First-principles data

optB88-vdW//rev-vdW-DF2 gives the reaction ZrCp2Cl2* → Zr(cyclo[CCHCHCHCH])CpCl2* + H* on Si-terminated ZrSi2(021) (axes c < a < b) (remark: this method puts whole depositions too far uphill) a reaction energy at infinite separation of the adsorbed species of -0.86 eV. rev-vdW-DF2 gives the reaction SiH3* → SiH2* + H* on Si/Ti-terminated C54-TiSi2(131) (axes a < b < c) (remark: not checked against measurements) a reaction energy at infinite separation of the adsorbed species of -0.07 eV. rev-vdW-DF2//r²SCAN+rVV10 predicts that the etch step *Zr + *OH + HF(g) + HF(g) → *Zr-F + HF(g) + H2O(g) (HF turning OH into H2O, with a second HF as the proton's relay) on monoclinic-phase ZrO2(-111) after hydroxylation, with 2.3 nm⁻² terminal OH, 2.3 nm⁻² bridging OH and 2.3 nm⁻² H2O (1.33 nm² surface cell) (remark: not checked against measurements; the product is barely a minimum) has an energy of reaction from infinitely separated reactants to surface-bound products prior to desorption of -1.60 eV and an energy required to desorb both gaseous products of 1.13 eV. RPBE//rev-vdW-DF2 gives the splitting of adsorbed CF into adsorbed carbon and fluorine atoms on the ruthenium (0001) surface already carrying 3.9 carbon atoms per square nanometer (surface cell area 1.02 nm²) (remark: not checked against measurements; the layer rearranges into a higher form than its reference, and a lower one may exist; the search may have missed a lower arrangement of the layer) a reaction energy at infinite separation of the adsorbed species of 0.52 eV. RPBE//r²SCAN+rVV10 gives the reaction SiH3* + H* → SiH4(g) (recombinative desorption) at an adatom and the nearest rest atom (N-SiH3 and Al-H) on otherwise H-terminated AlN(0001)-(2×2) with N adatoms (1.00 nm² surface cell) (remark: not checked against measurements) an overall reaction energy, products separated of 2.78 eV, a reaction energy to the adsorbed products, before desorption of 2.74 eV and an E_des of the gaseous product of 0.04 eV. r²SCAN+rVV10//rev-vdW-DF2 predicts that the conversion of adsorbed CH3OH to adsorbed CH2OH plus adsorbed hydrogen on Ir(111) covered beforehand by 1.9 hfac per nm² (1.61 nm² cell, hfac: hexafluoroacetylacetonate) (remark: not checked against measurements) has a reaction energy at infinite separation of the adsorbed species of 0.00 eV. r²SCAN+rVV10 gives the etch step (*Si)2(*SiF)SiF + Br(g) → (*Si)2SiBrF + *SiF• (Br• breaking the Si-Si dimer bond) on (2×1)-reconstructed Si(100) carrying one F on every dimer atom (1.18 nm² surface cell) (remark: not checked against measurements; without the halogen atom's spin-orbit coupling) a ΔE_rxn (separated reactants → product) of -1.76 eV. rev-vdW-DF2 gives the reaction CO* → C* + O* on Si-terminated tetragonal WSi2(112) precovered with 14.5 Si per nm² (surface cell area 1.24 nm²) (remark: not checked against measurements; the surface itself rearranges; the layer rearranges into a lower form than its reference; an adsorbed state may be short-lived; the search may have missed a lower arrangement of the layer) a reaction energy at infinite separation of the adsorbed species of -2.23 eV. optB88-vdW//rev-vdW-DF2 gives the reaction CH3C(O)2CHC(O)O* → CH3C(O)2CC(O)O* + H* on Rh(100) (remark: not checked against measurements) a reaction energy at infinite separation of the adsorbed species of 0.18 eV. r²SCAN+rVV10 predicts that the reaction Ge-S + H2S → Ge-SH + H-S of one molecule with one Ge-S bond in amorphous GeS2 network (for cleavage of one 2.14 Å bond selected for a low transition-state energy, where the attacked Ge has 3 S neighbors and the departing S has 2 Ge neighbors, with an Ge–S–Ge angle of 100°) (remark: this method missed its lab check on reaction energies; a learned potential made the glass; the attacked bond doesn't fully break) has an energy change on reaction, starting from the free gas and the gas-free glass (negative when favoured) of -0.91 eV. rev-vdW-DF2 on r²SCAN+rVV10 geometries gives the reaction Si-O + CH3OH → Si-OCH3 + H-O of one molecule with one Si-O bond in amorphous Zn2SiO4 network (single typical site, bond length 1.65 Å, target Si coordination: 4 O, leaving O coordination: 1 Si and 2 Zn, angles to the bond at O: 90°, 161°) (remark: the same calculation in r2SCAN+rVV10 missed its lab check on reaction energies; a learned potential made the glass; other bonds change too; the search is unsure in glasses with a metal; the attacked bond doesn't fully break; includes a lasting rearrangement of the glass) an energy change on reaction, starting from the free gas and the gas-free glass (negative when favoured) of 2.30 eV. r²SCAN+rVV10//rev-vdW-DF2 predicts that the dissociation of adsorbed CH3CH2I into adsorbed CH2CH2I and H on PF3-precovered Mo(110) (3.6 PF3 per nm²) (surface cell area 1.12 nm²) (remark: not checked against measurements) has a reaction energy at infinite separation of the adsorbed species of -0.64 eV.